DFT results

[HSE06 + transition-state theory with a kT/h prefactor] dangling bond of Ge3≡Ge• type near the Ge(001)/GeO2 interface, 1.5 Å into the Ge from interface 2, total charge 0, reaction: Ge• + H2 → Ge-H + H (remark: one path at one site in one model; the released atom ends up bonded, not free; more than one step, with one saddle converged; not checked against measurements): log10 of the zero-point-corrected forward rate per second (at 125 °C) = -2.6, log10 of the zero-point-corrected forward rate per second (at 400 °C) = 4.0
[HISS + transition-state theory with a kT/h prefactor] Si dangling bond with two C back-bonds and one N back-bond near the nitridated SiO2/4H-SiC(11-20) interface, 0.6 Å into the 4H-SiC from interface 2, total charge -1, reaction: Si-H + H in a bond of the channel → bare Si + H2 (remark: one path at one site in one model; the bonds that change differ from those named; the same calculation in HSE06 missed its lab check): log10 of the zero-point-corrected forward rate per second (at 125 °C) = -8.2, log10 of the zero-point-corrected forward rate per second (at 400 °C) = 0.7, log10 of the zero-point-corrected reverse rate per second (at 125 °C) = 4.9, log10 of the zero-point-corrected reverse rate per second (at 400 °C) = 8.4
[r²SCAN + transition-state theory with a kT/h prefactor] O vacancy near an interface of the HfO2/SiO2/Si(001) stack, 2.6 Å into the amorphous SiO2 from interface 1, the upper (001) face of Si against SiO2, total charge 0, reaction: among the atoms of Si-Si + HF, a step that breaks F-H and forms Hf-O, O-Hf, Si-H and Si-F (remark: one path at one site in one model; a more direct path may be much lower; the reactants have a lower arrangement; not checked against measurements): log10 of the zero-point-corrected forward rate per second (at 125 °C) = 5.8, log10 of the zero-point-corrected forward rate per second (at 400 °C) = 9.0
[HISS + transition-state theory with a kT/h prefactor] oxygen vacancy near the a-Al2O3/a-InGaZn4O7 interface, 2.6 Å into the amorphous InGaZn4O7 from interface 2, total charge +1, reaction: H in the O vacancy → the vacancy + H on a nearby anion (remark: one path at one site in one model; not checked against measurements): log10 of the zero-point-corrected forward rate per second (at 125 °C) = -6.9, log10 of the zero-point-corrected forward rate per second (at 400 °C) = 1.4
[HISS + transition-state theory with a kT/h prefactor] SiO2 on pseudomorphic Si0.75Ge0.25(110) with the in-plane lattice constant of Si, Si dangling bond (backed by three Si, a centre of the Pb family) near the interface, 0.7 Å into the Si0.75Ge0.25 from interface 2, total charge 0, reaction: Si-H → bare Si + H in a nearby bond (remark: one path at one site in one model; the same calculation in HSE06 missed its lab check): log10 of the zero-point-corrected forward rate per second (at 125 °C) = -24.7, log10 of the zero-point-corrected forward rate per second (at 400 °C) = -9.1, log10 of the zero-point-corrected reverse rate per second (at 125 °C) = 3.1, log10 of the zero-point-corrected reverse rate per second (at 400 °C) = 7.3
[r²SCAN+rVV10 + transition-state theory with a kT/h prefactor] dangling O bond (O bonded to only one Hf) near the amorphous HfO2/single-layer WSe2 interface, 1.2 Å into the amorphous HfO2 from interface 1, total charge 0, reaction: O-H + H′2 → O-H′ + HH′ (remark: one path at one site in one model; more than one step, with one saddle converged; not checked against measurements): log10 of the zero-point-corrected forward rate per second (at 125 °C) = 2.5, log10 of the zero-point-corrected forward rate per second (at 400 °C) = 7.0, log10 of the zero-point-corrected reverse rate per second (at 125 °C) = 2.5, log10 of the zero-point-corrected reverse rate per second (at 400 °C) = 7.0
[HISS + transition-state theory with a kT/h prefactor] nitrogen dangling bond with two N–Si back bonds near the interface between SiO2 and Si3N4, 4.9 Å into the amorphous Si3N4 from interface 1, total charge 0, reaction: N-H → bare N + H on a nearby anion (remark: one path at one site in one model; not checked against measurements): log10 of the zero-point-corrected forward rate per second (at 125 °C) = -14.2, log10 of the zero-point-corrected forward rate per second (at 400 °C) = -2.9, log10 of the zero-point-corrected reverse rate per second (at 125 °C) = 9.2, log10 of the zero-point-corrected reverse rate per second (at 400 °C) = 10.9
[r²SCAN+rVV10 + transition-state theory with a kT/h prefactor] normal Ga-O bond near the interface of a-HfO2 on a-InGa3Zn2O8, 2.2 Å into the amorphous InGa3Zn2O8 from interface 1, total charge 0, reaction: Ga-O + NH3 → Ga-NH2 + H-O (remark: one path at one site in one model; more than one step, with one saddle converged; not checked against measurements): log10 of the zero-point-corrected forward rate per second (at 125 °C) = 0.3, log10 of the zero-point-corrected forward rate per second (at 400 °C) = 5.7
[HISS + transition-state theory with a kT/h prefactor] Si dangling bond (three O back bonds) near the SiO2/Si(001) interface (model 3), 3.6 Å into the amorphous SiO2 from interface 2, total charge 0, reaction: Si-H + H′2 → Si-H′ + HH′ (remark: one path at one site in one model; the same calculation in HSE06 missed its lab check): log10 of the zero-point-corrected forward rate per second (at 125 °C) = -18.8, log10 of the zero-point-corrected forward rate per second (at 400 °C) = -5.6, log10 of the zero-point-corrected reverse rate per second (at 125 °C) = -23.9, log10 of the zero-point-corrected reverse rate per second (at 400 °C) = -8.6
[r²SCAN+rVV10 + transition-state theory with a kT/h prefactor] trivalent Si center back-bonded to two N atoms and one O atom near the Si(001)/Si4O5N2 interface, 4.1 Å into the amorphous Si4O5N2 from interface 1, total charge 0, reaction: Si-H + HF → Si-F + H2 (remark: one path at one site in one model; an end point may not be fully relaxed; more than one step, with one saddle converged; not checked against measurements): log10 of the zero-point-corrected forward rate per second (at 125 °C) = 0.9, log10 of the zero-point-corrected forward rate per second (at 400 °C) = 6.0
[r²SCAN+rVV10 + transition-state theory with a kT/h prefactor] N dangling bond bonded to two Ga and one Al, close to the interface of Si3N4 on polar Al0.25Ga0.75N faces, 0.8 Å into the Al0.25Ga0.75N from interface 2, the N face, (000-1), of Al0.25Ga0.75N against Si3N4, total charge 0, reaction: N• + H2 → N-H + H (remark: one path at one site in one model; the released atom ends up bonded, not free; more than one step, with one saddle converged; not checked against measurements): log10 of the zero-point-corrected forward rate per second (at 125 °C) = 9.2, log10 of the zero-point-corrected forward rate per second (at 400 °C) = 10.9, log10 of the zero-point-corrected reverse rate per second (at 125 °C) = 4.5, log10 of the zero-point-corrected reverse rate per second (at 400 °C) = 8.2
[RPBE + transition-state theory with a kT/h prefactor] a regular Hf-O bond near the interface of amorphous HfO2 on amorphous In3GaZn2O8, 1.7 Å into the amorphous HfO2 from interface 2, total charge 0, reaction: Hf-O + H2 → Hf-H + H-O (remark: one path at one site in one model; not checked against measurements): log10 of the zero-point-corrected forward rate per second (at 125 °C) = 0.2, log10 of the zero-point-corrected forward rate per second (at 400 °C) = 5.6, log10 of the zero-point-corrected reverse rate per second (at 125 °C) = 8.6, log10 of the zero-point-corrected reverse rate per second (at 400 °C) = 10.6
[HSE06 + transition-state theory with a kT/h prefactor] near-interface As dangling-bond trap with Al, Ga and In back bonds (one of each) for Al2O3 on As-terminated In0.5Ga0.5As(001), 1.1 Å into the In0.5Ga0.5As from interface 1, the upper As-terminated (001) face of In0.5Ga0.5As against Al2O3, total charge 0, reaction: As• + H2 → As-H + H (remark: one path at one site in one model; the released atom ends up bonded, not free; more than one step, with one saddle converged; not checked against measurements): log10 of the zero-point-corrected forward rate per second (at 125 °C) = 4.6, log10 of the zero-point-corrected forward rate per second (at 400 °C) = 8.2, log10 of the zero-point-corrected reverse rate per second (at 125 °C) = 0.8, log10 of the zero-point-corrected reverse rate per second (at 400 °C) = 6.0
[HISS + transition-state theory with a kT/h prefactor] oxygen vacancy near the a-SiO2/a-InGaZnO4 interface, 1.3 Å into the amorphous InGaZnO4 from interface 1, total charge 0, reaction: the O vacancy + H2 → 2 H on its cations (remark: one path at one site in one model; not checked against measurements): log10 of the zero-point-corrected forward rate per second (at 125 °C) = 3.1, log10 of the zero-point-corrected forward rate per second (at 400 °C) = 7.3, log10 of the zero-point-corrected reverse rate per second (at 125 °C) = -1.7, log10 of the zero-point-corrected reverse rate per second (at 400 °C) = 4.5
[HSE06 + transition-state theory with a kT/h prefactor] a Ge dangling bond (backed by two Ge and one O) near the interface of Al2O3 on Ge(001), 0.3 Å into the Ge from interface 2, the lower (001) face of Ge against Al2O3, total charge +1, reaction: Ge-H → bare Ge + H in a nearby bond (remark: one path at one site in one model; a route with other bond changes is lower; a carrier stays in the bands, so the reacting atoms have another charge; not checked against measurements): log10 of the zero-point-corrected forward rate per second (at 125 °C) = -9.5, log10 of the zero-point-corrected forward rate per second (at 400 °C) = -0.1, log10 of the zero-point-corrected reverse rate per second (at 125 °C) = 8.7, log10 of the zero-point-corrected reverse rate per second (at 400 °C) = 10.6
[RPBE + transition-state theory with a kT/h prefactor] a Si dangling bond (backed by two Si and one Ge) near the interface of HfO2/SiO2 on Si0.75Ge0.25(001) strained to Si, 0.4 Å into the Si0.75Ge0.25 from interface 1, the upper (001) face of Si0.75Ge0.25 against SiO2, total charge 0, reaction: among the atoms of Si• + HF, a step that breaks Ge-Si, Hf-F and O-H and forms Si-F and Si-H (remark: one path at one site in one model; a more direct path may be much lower; not checked against measurements): log10 of the zero-point-corrected forward rate per second (at 125 °C) = -16.8, log10 of the zero-point-corrected forward rate per second (at 400 °C) = -4.4, log10 of the zero-point-corrected reverse rate per second (at 125 °C) = -8.7, log10 of the zero-point-corrected reverse rate per second (at 400 °C) = 0.4
[RPBE + transition-state theory with a kT/h prefactor] N DB with two Si back bonds near the Si3N4/GaN interfaces on the polar faces, 5.2 Å into the amorphous Si3N4 from interface 1, the Ga face, (0001), of GaN against Si3N4, total charge 0, reaction: N• + H2 → N-H + H (remark: one path at one site in one model; not checked against measurements): log10 of the zero-point-corrected forward rate per second (at 125 °C) = 8.1, log10 of the zero-point-corrected forward rate per second (at 400 °C) = 10.3, log10 of the zero-point-corrected reverse rate per second (at 125 °C) = 6.9, log10 of the zero-point-corrected reverse rate per second (at 400 °C) = 9.6
[HSE06 + transition-state theory with a kT/h prefactor] an O vacancy near the interface of monoclinic HfO2(001) on amorphous SiO2, 5.9 Å into the monoclinic HfO2 from interface 1, total charge 0, reaction: among the atoms of the O vacancy + H2, a step that breaks Hf-H, Hf-H and Hf-H and forms Hf-H and Hf-H (remark: one path at one site in one model; a more direct path may be much lower; not checked against measurements): log10 of the zero-point-corrected forward rate per second (at 125 °C) = 10.5, log10 of the zero-point-corrected forward rate per second (at 400 °C) = 11.7
[r²SCAN + transition-state theory with a kT/h prefactor] threefold-coordinated Ga atom with one dangling bond and three N neighbours, near the interface between SiO2 and the polar faces of GaN, 0.7 Å into the GaN from interface 1, the Ga face, (0001), of GaN against SiO2, total charge 0, reaction: Ga• + H2O → Ga-OH + H (remark: one path at one site in one model; the released atom ends up bonded, not free; may include a change elsewhere in the stack; not checked against measurements): log10 of the zero-point-corrected forward rate per second (at 125 °C) = -3.6, log10 of the zero-point-corrected forward rate per second (at 400 °C) = 3.4
[HISS + transition-state theory with a kT/h prefactor] O3≡Si• dangling bond near the SiO2/Si0.5Ge0.5(001) interface, with the Si0.5Ge0.5 pseudomorphically strained to Si, 3.6 Å into the amorphous SiO2 from interface 2, total charge 0, reaction: Si• + HCl → Si-Cl + H (remark: one path at one site in one model; an end point may not be fully relaxed; not checked against measurements): log10 of the zero-point-corrected forward rate per second (at 125 °C) = 7.6, log10 of the zero-point-corrected forward rate per second (at 400 °C) = 10.0, log10 of the zero-point-corrected reverse rate per second (at 125 °C) = -0.4, log10 of the zero-point-corrected reverse rate per second (at 400 °C) = 5.2
[r²SCAN+rVV10 + transition-state theory with a kT/h prefactor] normal Zn-O bond near the interface of a-Al2O3 on a-InGa3Zn2O8, 0.5 Å into the amorphous InGa3Zn2O8 from interface 2, total charge 0, reaction: among the atoms of Zn-O + H2O, a step that breaks O-Al, Al-O and O-H and forms In-O, O-Al and O-H (remark: one path at one site in one model; a more direct path may be much lower; not checked against measurements): log10 of the zero-point-corrected forward rate per second (at 125 °C) = 7.3, log10 of the zero-point-corrected forward rate per second (at 400 °C) = 9.8, log10 of the zero-point-corrected reverse rate per second (at 125 °C) = 10.2, log10 of the zero-point-corrected reverse rate per second (at 400 °C) = 11.5
[r²SCAN + transition-state theory with a kT/h prefactor] an O vacancy near the interface of Al2O3 on As-terminated GaAs(001), 1.8 Å into the amorphous Al2O3 from interface 1, the upper As-terminated (001) face of GaAs against Al2O3, total charge +1, reaction: H in the O vacancy → the vacancy + H on a nearby anion (remark: one path at one site in one model; not checked against measurements): log10 of the zero-point-corrected forward rate per second (at 125 °C) = -11.6, log10 of the zero-point-corrected forward rate per second (at 400 °C) = -1.4, log10 of the zero-point-corrected reverse rate per second (at 125 °C) = 4.6, log10 of the zero-point-corrected reverse rate per second (at 400 °C) = 8.3
[HSE06 + transition-state theory with a kT/h prefactor] a regular Ga-O bond near the interface of amorphous Al2O3 on amorphous In3GaZn2O8, 0.4 Å into the amorphous Al2O3 from interface 1, total charge 0, reaction: Ga-O + HF → Ga-F + H-O (remark: one path at one site in one model; an end point may not be fully relaxed; not checked against measurements): log10 of the zero-point-corrected forward rate per second (at 125 °C) = 10.3, log10 of the zero-point-corrected forward rate per second (at 400 °C) = 11.6
[r²SCAN+rVV10 + transition-state theory with a kT/h prefactor] three-coordinated Si defect (2 × Si, 1 × O neighbors) near the interface of Si(001) with Al2O3, 0.6 Å into the Si from interface 2, the lower (001) face of Si against Al2O3, total charge 0, reaction: Si• + H2O → Si-OH + H (remark: one path at one site in one model; a route with other bond changes is lower; the released atom ends up bonded, not free; not checked against measurements): log10 of the zero-point-corrected forward rate per second (at 125 °C) = -4.1, log10 of the zero-point-corrected forward rate per second (at 400 °C) = 3.1
[r²SCAN + transition-state theory with a kT/h prefactor] an O vacancy near the interface of amorphous HfO2 on amorphous InGaZnO4, 2.0 Å into the amorphous InGaZnO4 from interface 2, total charge +2, reaction: H in the O vacancy + H on a nearby anion → the vacancy + H2 (remark: one path at one site in one model; an end point may not be fully relaxed; a higher saddle may be missing; the path dips below its start; not checked against measurements): log10 of the zero-point-corrected forward rate per second (at 125 °C) = -3.5, log10 of the zero-point-corrected forward rate per second (at 400 °C) = 3.5
[HISS + transition-state theory with a kT/h prefactor] oxygen vacancy near the a-HfO2/a-In2O3 interface, 1.3 Å into the amorphous In2O3 from interface 1, total charge +2, reaction: H in the O vacancy + H on a nearby anion → the vacancy + H2 (remark: one path at one site in one model; the reactants have a lower arrangement; not checked against measurements): log10 of the zero-point-corrected forward rate per second (at 125 °C) = 6.1, log10 of the zero-point-corrected forward rate per second (at 400 °C) = 9.1
[HISS + transition-state theory with a kT/h prefactor] O vacancy near an interface of the Hf0.5Zr0.5O2/SiO2/Si(001) stack, 0.9 Å into the amorphous SiO2 from interface 2, the first interface of SiO2 with Hf0.5Zr0.5O2, total charge +1, reaction: H in the O vacancy → the vacancy + H on a nearby anion (remark: one path at one site in one model; not checked against measurements): log10 of the zero-point-corrected forward rate per second (at 125 °C) = -27.1, log10 of the zero-point-corrected forward rate per second (at 400 °C) = -10.5, log10 of the zero-point-corrected reverse rate per second (at 125 °C) = 3.0, log10 of the zero-point-corrected reverse rate per second (at 400 °C) = 7.3
[HSE06 + transition-state theory with a kT/h prefactor] O vacancy in the near-interface region of amorphous Al2O3 on (001)-oriented bixbyite In2O3, 2.4 Å into the bixbyite In2O3 from interface 1, total charge +1, reaction: H in the O vacancy → the vacancy + H on a nearby anion (remark: one path at one site in one model; not checked against measurements): log10 of the zero-point-corrected forward rate per second (at 125 °C) = -8.2, log10 of the zero-point-corrected forward rate per second (at 400 °C) = 0.7
[r²SCAN+rVV10 + transition-state theory with a kT/h prefactor] Si(001)/Si2N2O system, Si dangling bond (backed by three Si, a centre of the Pb family) near the interface, 0.8 Å into the Si from interface 1, total charge 0, reaction: Si-H + H2O → Si-OH + H2 (remark: one path at one site in one model; the bonds that change differ from those named; not checked against measurements): log10 of the zero-point-corrected forward rate per second (at 125 °C) = -12.3, log10 of the zero-point-corrected forward rate per second (at 400 °C) = -1.8, log10 of the zero-point-corrected reverse rate per second (at 125 °C) = -17.1, log10 of the zero-point-corrected reverse rate per second (at 400 °C) = -4.6
[HSE06 + transition-state theory with a kT/h prefactor] non-defect O atom near the interface of a-InGaZn4O7 with an a-HfO2 overlayer, 1.8 Å into the amorphous InGaZn4O7 from interface 1, total charge +1, reaction: O-H → H on another O, sought towards the channel's middle (remark: one path at one site in one model; not checked against measurements): log10 of the zero-point-corrected forward rate per second (at 125 °C) = 10.7, log10 of the zero-point-corrected forward rate per second (at 400 °C) = 11.8